| Crystal | Symmetry | Case | Method | Remark | Result |
|---|---|---|---|---|---|
| tetragonal YGe | I41/amd, tetragonal | (001)-oriented surface, 16.0 Å thick layer | MVS | - | E_vac − EF 2.3 eV |
| orthorhombic ordered Sn0.625Ge0.375O | Pmm2, orthorhombic | - | LDA | - | calculated largest spacing between adjacent energy levels near the Fermi level 0.321 eV; calculated energy of the lowest unoccupied state relative to the highest occupied state 0.321 eV |
| hexagonal Ta2Fe3Ga | P63/mmc, hexagonal | substitutional Pb impurity at the Ga site, 1 of 6 replaced | r2SCAN | - | lattice parameter a 4.866 angstrom; unit-cell edge length c 8.110 angstrom; average distance from the impurity site to the 6 nearest atoms 2.587 angstrom; relative variation of the volume per atom 2.204 % |
| TlHgInBr5Cl | P1 | - | LAK | doubtful | effective mass of electrons 0.90 m0 |
| tetragonal silicon disulfide | I-42d, tetragonal | substitutional In impurity at the Si site, 1 of 16 replaced | PBEsol | doubtful: the moment doesn't fit the electron count, so bands are partly filled on this k-mesh | net spin magnetic moment per cell 0.730 μB; maximum atom-resolved spin moment 0.054 μB |
| tetragonal Mg2Rh5B2Ge | P4/mbm, tetragonal | - | SG4 | - | DOS near EF (about ±0.4 eV) 0.230 states/eV per atom |
| monoclinic TaCo | P21/m, monoclinic | - | HSE06 | - | calculated band gap 0.0 eV |
| rhombohedral TiPd4Al3 | R-3m, rhombohedral | (11-20)-oriented surface, 8.7 Å thick layer | r2SCAN | - | surface formation energy 1.4 J/m2 |
| monoclinic ordered Mg0.25Cd0.25Zn0.5Te | Pm, monoclinic | - | HSE06 | - | calculated largest spacing between adjacent energy levels near the Fermi level 1.957 eV; calculated energy of the lowest unoccupied state relative to the highest occupied state 1.957 eV |
| monoclinic Fe3CoPt4Ni6 | Pm, monoclinic | - | HSE06 | doubtful: it includes the strain energy of another functional's geometry | heat of formation -0.2 eV/atom |
| tetragonal NbAu2Zn3 | P4/mmm, tetragonal | (101)-oriented surface, 11.1 Å thick layer | WC | - | DOS near EF (about ±0.2 eV) 0.545 states/eV per atom |
| cubic Au3In4 | I-43d, cubic | neutral In-on-Au antisite defect, calculated in a cell of 28 atoms | r2SCAN+SOC | - | DOS near EF (about ±0.4 eV) 0.329 states/eV per atom |
| monoclinic ordered Ge0.4Si0.6 | Cm, monoclinic | neutral Ge-site vacancy (site 3 of 4), calculated in a cell of 30 atoms | r2SCAN | - | calculated energy of the lowest unoccupied state relative to the highest occupied state 0.000 eV |
| Ti3Cu | P4/mmm | (110) surface, 4.0 Å film | LDA | doubtful: it includes the strain energy of another functional's geometry | surface formation energy 2.0 J/m2 |
| tetragonal Nb2In5 | P4/mbm, tetragonal | - | r2SCAN | - | V/N 22 Å^3/atom |
| rhombohedral RbTlI2 | R3m, rhombohedral | (11-20)-oriented surface, 7.4 Å thick layer | PBEsol | - | electron affinity χ 2.3 eV |
| TaPtSe5 | Cmcm | - | N12-SX | - | calculated band gap 0.0 eV |
| NiO2 | P63mc | - | optPBE-vdW | - | effective mass of electrons 0.83 m0 |
| ZrPtPd2 | Cmcm | (001) surface, 4.6 Å film | r2SCAN | - | E_vac − EF 4.8 eV |
| rhombohedral Zn7S6Te | R3m, rhombohedral | neutral Zn-site vacancy (site 6 of 7), calculated in a cell of 42 atoms | r2SCAN | - | avg. 1NN radial relaxation around the defect (+ outward, − inward) -0.084 angstrom; largest atomic shift in the host crystal 0.368 angstrom |
| rhombohedral PbBi2S4 | R-3m, rhombohedral | - | BEEF-vdW | - | heat of formation -0.5 eV/atom |
| trigonal SrIr2O6 | P-31m, trigonal | - | MS0 | - | DOS near EF (about ±0.4 eV) 0.716 states/eV per atom; maximum atom-resolved spin moment 0.000 μB |
| tetragonal Sc3VRu4 | P4/mmm, tetragonal | (110)-oriented surface, 8.8 Å thick layer | r2SCAN+SOC | - | DOS near EF (about ±0.2 eV) 0.784 states/eV per atom |
| orthorhombic hafnium trialuminide | Fmmm, orthorhombic | - | PBEsol | - | V/N 17 Å^3/atom |
| orthorhombic CaPdBi | Pnma, orthorhombic | (100)-oriented surface, 7.4 Å thick layer | PBEsol | - | DOS near EF (about ±0.2 eV) 0.618 states/eV per atom |
| MgAgBi | F-43m | (110) surface, 11.7 Å film | r2SCAN+SOC | doubtful: it includes the strain energy of another functional's geometry | surface formation energy 0.5 J/m2 |
| monoclinic Ti8C3N2 | C2/m, monoclinic | (110)-oriented surface, 15.4 Å thick layer | PBEsol | - | surface formation energy 2.6 J/m2 |
| rhombohedral iridium trifluoride | R-3c, rhombohedral | (11-20)-oriented surface, 9.9 Å thick layer | PBEsol | - | surface formation energy 1.2 J/m2 |
| InPbClI2 | Cmcm | sheet, 2 layers | rVV10 | - | ionization potential (IP) 5.6 eV |
| monoclinic Co2NiB | C2, monoclinic | substitutional Fe impurity at the Ni site, 1 of 8 replaced | PBEsol | - | lattice parameter a 11.81 angstrom; lattice constant b 4.107 angstrom; unit-cell edge length c 8.379 angstrom; average distance from the impurity site to the 13 nearest atoms 2.395 angstrom; relative variation of the volume per atom 0.223 % |
| Ba2Pd3Ga4Sn | C222 | neutral H interstitial, 30-atom cell | vdW-DF2 | - | DOS near EF (about ±0.4 eV) 0.497 states/eV per atom |
| trigonal LaCu2InO4 | P-3m1, trigonal | (11-20)-oriented surface, 9.0 Å thick layer | MACE-MPA-0 (machine-learned potential) | - | surface formation energy 0.6 J/m2 |